Simulation summary

According to r2SCAN meta-GGA, Sn2PbCs2Te4 (010) (C2/m, monoclinic) (8.8 Å film) has an electron affinity of 3.46 eV.
At the rMS-RPBEl level, LaO3 (001) (Cmcm, orthorhombic) (8.3 Å film) shows an electron affinity of 3.23 eV.
At the DFT (PBEsol) level, a (001) film of SrS (about 15 Å thick, with Zn for the outermost Sr) shows an electron affinity of 6.25 eV.
At the HSE06 hybrid DFT level, a selenium atom occupying a bromine lattice site (SeBr) (next to 2 Lu) in a sheet of ScLuS2Br2 (1 in 12) (remark: doubtful) shows an electron affinity of 5.71 eV.